First-principles data

a (0 0 1)-oriented Sc$_2$Mg$_3$Ru surface (P4/mmm) was studied in DFT (r2SCAN), where its surface energy equals 0.79 J/m2. a (11$\bar{2}$1)-oriented MgTa$_2$N$_3$ surface (P6$_3$/mcm) was studied in DFT-LDA, where its surface energy equals 2.98 J/m2.